Calculated properties

formula, space group, system, theory, average volume per atom [Å³/atom]
Si4CSn3, "Pm, #6", -, r2SCAN, 22.0
K2HgSnI6, "P4/mmm, #123", -, PBE, 46.1
LiCo6P4, "P-6m2, #187", -, PET-OMAD-S (machine-learned potential), 10.8
GeSiO4, P321, -, r2SCAN, 16.7
Au2ZnSnO4, "P-3m1, #164", -, PBEsol, 13.9
Zn2SnGeO6, "R3, #146", -, PET-MAD-S 1.6 (machine-learned potential), 10.6
GeSSe, "P-3m1, #164", -, PBE+D3(BJ), 20.8
MoWS4, P21/c, at 5 GPa, PET-OMat-S (machine-learned potential), 16.8
CoNiGeSi, "Pmmm, #47", at 12 GPa, PBEsol, 10.9
CdSnO3, "C2/m, #12", -2.4% biaxial strain in the (100) plane, PBEsol, 13.3
CaZn3O4, "I-42m, #121", -0.5% uniaxial strain along [100], PET-OMat-S+D3(BJ) (machine-learned potential), 13.2
TiGeO4, "P63mc, #186", -, rigid-ion Morse (force field), 22.0
Ce2Cl3Br3, "Pm, #6", -3.6% uniaxial strain along [010], PBE, 29.4
FeSbO4, "I41md, #109", -, PBE+U, 11.5
PbZn2Ge2, "I4/mmm, #139", -, SevenNet-0 (machine-learned potential), 21.0
AlBNSb, Cm, -0.75% uniaxial strain along [010], vdW-DF-cx, 15.8